4H-SiC with a nitrided SiO2 dielectric on its polar faces, Si atom (bonded to 1 H at 1.46 Å, 2 O at 1.62 to 1.65 Å and 1 N at 1.72 Å; bonded to the added H; 1.8 Å into the amorphous SiO2 from the interface at the Si face (0001) of 4H-SiC) at an O vacancy with added H (charge 0; spin moment 1 μB; 1.6 Å into the amorphous SiO2 from the interface at the Si face (0001) of 4H-SiC) in a stack by r²SCAN ΔSCF on HSE06 geometries (remark: atoms' shifts narrowly missed their lab check; one small model of the interface; the mean of any spin-split line; a lower structure may be missing; the frozen core made Si's shifts 12% too large in test molecules) => core-level Si 2p binding-energy shift (relative to the same atom without the defect) -0.61 eV
layer of (001)-oriented m-HfO2 with an amorphous SiO2 underlayer, Si atom (bonded to 3 O at 1.60 to 1.66 Å and 1 Si at 2.38 Å; 1.4 Å from the defect's centre; 1.4 Å into the amorphous SiO2 from the interface) at an O vacancy (charge 0; 1.9 Å into the amorphous SiO2 from the interface) in a stack by r²SCAN ΔSCF on HSE06 geometries (remark: atoms' shifts narrowly missed their lab check; one small model of the interface; the frozen core made Si's shifts 12% too large in test molecules) => core-level Si 2p binding-energy shift (relative to the same atom without the defect) -0.58 eV
SiO2 on Si0.75Ge0.25(001) strained to Si, Si atom (bonded to 3 Si at 2.34 to 2.44 Å; 2.1 Å from the defect's centre; 4.9 Å into the Si0.75Ge0.25 from the interface) at a Ge vacancy (charge -2; 6.3 Å into the Si0.75Ge0.25 from the interface) in a stack by HSE06 ΔSCF (remark: atoms' shifts narrowly missed their lab check; one small model of the interface; the alloy is an ordered stand-in; the frozen core made Si's shifts 12% too large in test molecules; not converged with the cell's size) => core-level Si 2p binding-energy shift (relative to the mean line inside the Si0.75Ge0.25 without the defect) -1.14 eV
SiO2 over Si3N4, Si atom (bonded to 1 O at 1.62 Å and 3 N at 1.68 to 1.77 Å; bonded to the added O; 2.2 Å into the amorphous Si3N4 from the interface) at interstitial O (charge 0; 2.4 Å into the amorphous Si3N4 from the interface) in a stack by HSE06 ΔSCF (remark: atoms' shifts narrowly missed their lab check; one small model of the interface; atoms move off their sites; the frozen core made Si's shifts 12% too large in test molecules) => core-level Si 2p binding-energy shift (relative to the same atom without the defect) -0.49 eV
SiO2 on Si(001) under 1.5% biaxial compression, Si atom (bonded to 1 H at 1.47 Å, 1 O at 1.65 Å and 2 Si at 2.28 to 2.31 Å; bonded to the added O; 1.2 Å into the Si from the interface) at interstitial O (charge 0; 0.1 Å into the Si from the interface) in a stack by r²SCAN ΔSCF on HSE06 geometries (remark: atoms' shifts narrowly missed their lab check; one small model of the interface; the frozen core made Si's shifts 12% too large in test molecules) => core-level Si 2p binding-energy shift (relative to the same atom without the defect) 0.91 eV
amorphous SiO2 capacitor with Ru(0001) electrodes and 1.1 excess O atoms per nm², Si atom (bonded to 3 O at 1.61 to 1.67 Å and 1 Si at 2.51 Å; 1.2 Å from the defect's centre; 3.5 Å into the amorphous SiO2 from the electrode's outer plane) at an O vacancy (3.8 Å into the amorphous SiO2 from the electrode's outer plane) in a stack by LAK ΔSCF on r²SCAN geometries (remark: atoms' shifts narrowly missed their lab check; one small model of the interface; the frozen core made Si's shifts 12% too large in test molecules) => core-level Si 2p binding-energy shift (relative to the same atom without the defect) -0.90 eV
Si4O5N2/Si(001) interface, Si atom (bonded to 2 O at 1.63 Å and 2 N at 1.71 to 1.78 Å; bonded to the added O; 4.1 Å into the amorphous Si4O5N2 from the interface) at a Si dangling bond (backed by two N and one O) with added OH (charge 0; 4.2 Å into the amorphous Si4O5N2 from the interface) in a stack by PBEsol ΔSCF on HSE06 geometries (remark: atoms' shifts narrowly missed their lab check; one small model of the interface; the frozen core made Si's shifts 12% too large in test molecules) => core-level Si 2p binding-energy shift (relative to the same atom without the defect) 0.55 eV, initial-state part of the Si 2p shift (relative to the same atom without the defect) 0.44 eV, final-state (screening) part of the Si 2p shift (relative to the same atom without the defect) 0.11 eV
SiO2 on GaN(1-100), Si atom (bonded to 3 O at 1.57 to 1.85 Å and 1 N at 1.79 Å; 2.2 Å from the defect's centre; 0.7 Å into the amorphous SiO2 from the interface) at an O vacancy (charge +2; 1.4 Å into the amorphous SiO2 from the interface) in a stack by PBEsol ΔSCF on HSE06 geometries (remark: atoms' shifts narrowly missed their lab check; one small model of the interface; the frozen core made Si's shifts 12% too large in test molecules; not converged with the cell's size) => core-level Si 2p binding-energy shift (relative to the same atom without the defect) 1.84 eV, initial-state part of the Si 2p shift (relative to the same atom without the defect) 2.14 eV
fully strained Si0.5Ge0.5 on Si(001), Si atom (bonded to 4 Si at 2.34 to 2.36 Å; 3.9 Å from the defect's centre; 3.4 Å into the Si from the interface) at a Si vacancy (charge 0; 3.4 Å into the Si from the interface) in a stack by PBEsol ΔSCF on HSE06 geometries (remark: atoms' shifts narrowly missed their lab check; one small model of the interface; the frozen core made Si's shifts 12% too large in test molecules) => core-level Si 2p binding-energy shift (relative to the same atom without the defect) -0.17 eV, initial-state part of the Si 2p shift (relative to the same atom without the defect) -0.11 eV, final-state (screening) part of the Si 2p shift (relative to the same atom without the defect) -0.06 eV
HfO2/Si(001) interface, Si atom (bonded to 1 O at 1.68 Å and 2 Si at 2.41 Å; 2.2 Å from the defect's centre; 0.2 Å into the Si from the interface) at an O vacancy with added 2 H (charge +2; 1.4 Å into the amorphous HfO2 from the interface) in a stack by r²SCAN ΔSCF on HSE06 geometries (remark: atoms' shifts narrowly missed their lab check; one small model of the interface; the passivant doesn't stay bonded at the defect; the frozen core made Si's shifts 12% too large in test molecules) => core-level Si 2p binding-energy shift (relative to the mean line inside the Si without the defect) 1.28 eV
amorphous Al2O3 on an amorphous SiO2 substrate, Si atom (bonded to 3 O at 1.62 to 1.63 Å and 1 Si at 2.44 Å; 1.2 Å from the defect's centre; 5.6 Å into the amorphous SiO2 from the interface) at an O vacancy (charge 0; 4.8 Å into the amorphous SiO2 from the interface) in a stack by r²SCAN ΔSCF on HSE06 geometries (remark: atoms' shifts narrowly missed their lab check; one small model of the interface; the frozen core made Si's shifts 12% too large in test molecules) => core-level Si 2p binding-energy shift (relative to the mean line inside the amorphous SiO2 without the defect) -0.59 eV
Si(110)/SiO2/HfO2 stack, Si atom (bonded to 3 O at 1.63 to 1.73 Å; 1.4 Å from the defect's centre; 0.9 Å into the amorphous SiO2 from the SiO2/HfO2 interface nearest the channel's upper face) at an O vacancy (charge 0; 1.0 Å into the amorphous SiO2 from the SiO2/HfO2 interface nearest the channel's upper face) in a stack by PBEsol ΔSCF on HSE06 geometries (remark: atoms' shifts narrowly missed their lab check; one small model of the interface; the frozen core made Si's shifts 12% too large in test molecules) => core-level Si 2p binding-energy shift (relative to the same atom without the defect) -1.16 eV, initial-state part of the Si 2p shift (relative to the same atom without the defect) -0.62 eV, final-state (screening) part of the Si 2p shift (relative to the same atom without the defect) -0.54 eV
Si(001)/SiO2/Hf0.5Zr0.5O2 stack, Si atom (bonded to 4 O at 1.61 to 1.64 Å; 4.3 Å from the defect's centre; 2.5 Å into the amorphous SiO2 from the Si/SiO2 interface at the channel's lower face) at interstitial H (charge -1; 1.8 Å into the amorphous SiO2 from the SiO2/Hf0.5Zr0.5O2 interface nearest the channel's lower face) in a stack by r²SCAN ΔSCF on HSE06 geometries (remark: atoms' shifts narrowly missed their lab check; one small model of the interface; the frozen core made Si's shifts 12% too large in test molecules; includes this model's interface dipole) => core-level Si 2p binding-energy shift (relative to the mean line inside the Si without the defect) 2.49 eV
HfO2/SiO2 on Si0.75Ge0.25(001) strained to Si, Si atom (bonded to 2 O at 1.59 to 1.62 Å, 1 Ge at 2.37 Å and 1 Si at 2.37 Å; bonded to the added O; 0.4 Å into the Si0.75Ge0.25 from the Si0.75Ge0.25/SiO2 interface at the channel's upper face) at a Si dangling bond (backed by one Ge, one O and one Si) with added O (charge -1; 0.3 Å into the amorphous SiO2 from the Si0.75Ge0.25/SiO2 interface at the channel's upper face) in a stack by r²SCAN ΔSCF on HSE06 geometries (remark: atoms' shifts narrowly missed their lab check; one small model of the interface; the alloy is an ordered stand-in; the frozen core made Si's shifts 12% too large in test molecules) => core-level Si 2p binding-energy shift (relative to the mean line inside the Si0.75Ge0.25 without the defect) 1.21 eV
Si3N4/Si(001) interface, Si atom (bonded to 1 H at 1.43 Å and 3 N at 1.71 to 1.76 Å; bonded to the added H; 3.6 Å into the amorphous Si3N4 from the interface) at interstitial H (charge -1; 4.6 Å into the amorphous Si3N4 from the interface) in a stack by r²SCAN ΔSCF on HSE06 geometries (remark: atoms' shifts narrowly missed their lab check; one small model of the interface; the frozen core made Si's shifts 12% too large in test molecules) => core-level Si 2p binding-energy shift (relative to the same atom without the defect) -1.33 eV